Computed values

ZrSc3N4 [Pm-3m], C on the N site (next to 6 Sc), 1 out of 16 by rVV10 (remark: doubtful: it includes the strain energy of another functional's geometry) => substitution energy E_sub 2.88 eV
RbErO2(11-20) surface [R-3m], film thickness 3.4 Å by hybrid DFT (HSE06) => conduction band minimum below the vacuum level 1.21 eV
MgPt2In [I4/mmm] by DFT-PBEsol => density of states N(E) averaged over approximately EF ± 0.2 eV 0.238 states/eV per atom, mean carrier speed at the Fermi energy 10.30 10⁵ m/s, G_Hill 62.37 GPa, isotropic Young's modulus in the Voigt–Reuss–Hill (VRH) scheme 165.3 GPa, elastic tensor component C11 219.0 GPa, elastic tensor component C12 111.2 GPa
AuGa, (10-10) slab, around 10 Å in thickness by BEEF-vdW => density of states N(E) averaged over approximately EF ± 0.2 eV 0.437 states/eV per atom
AlNbC2(11-20) surface [R-3m], film thickness 7.8 Å by mBEEF (remark: doubtful: it includes the strain energy of another functional's geometry) => surface energy γ 2.77 J/m2
Pt5Se9Te [P1] by DFT (LDA) => density of states N(E) averaged over approximately EF ± 0.4 eV 0.302 states/eV per atom
Sc6IrAg5 [Immm], neutral Ag-on-Sc antisite defect (next to 7 Ag, 1 Ir and 6 Sc), 24 atoms/cell by DFT (r2SCAN) => density of states N(E) averaged over approximately EF ± 0.4 eV 0.674 states/eV per atom
YScInN3 [C2], neutral Sc-on-Y antisite defect (site 2 of 2), 48 atoms/cell by DD-r²SCANH => computed largest energy gap near the Fermi level 2.728 eV, computed energy separation between the highest filled and lowest empty states 2.728 eV
ZrTiAg, (101) slab, roughly 10 Å in thickness, outermost Ag sites occupied by Au by DFT-PBEsol => mean distance to the closest neighbouring atom 2.783 angstrom, separation of the outermost nuclei along the surface normal 8.406 angstrom, nearest-neighbor distance between a substituted site and the rest of the film 2.800 angstrom
Hf2C(10-11) surface [R-3m], film thickness 11.1 Å by PET-OMAD-S (machine-learned potential) => surface energy γ 2.21 J/m2
InGa3, (100) film, about 8 Å thick ({110} on the underlying tetragonal axes), with Sn for the outermost Ga by DFT-PBEsol => density of states N(E) averaged over approximately EF ± 0.2 eV 0.475 states/eV per atom
Ti2Mo2C3 [P-1] by DFT (r2SCAN) => cell parameter a 3.066 angstrom, b 5.310 angstrom, unit-cell edge length c 5.233 angstrom, ρ_calc 6.702 g cm⁻³, mean distance to the closest neighbouring atom 2.092 angstrom, Mo–neighbour distance averaged over the 5 closest atoms 2.153 angstrom
Ag2SiSe3(1 0 0) surface [Cmc2_1], film thickness 12.0 Å by DFT (LDA) => ionisation energy 5.62 eV
MgSnCoF6(11-20) surface [P312], film thickness 8.0 Å by DFT (r2SCAN) => magnetic moment per atom 0.33 Bohr magnetons per atom
HfTa2Nb2(11-20) surface [R-3m], film thickness 11.7 Å by DFT (r2SCAN) => electron work function 4.59 eV
Cu3ZnAl2 [Imma], (001) surface, 12.5 Å film by DFT (r2SCAN) => density of states N(E) averaged over approximately EF ± 0.2 eV 0.263 states/eV per atom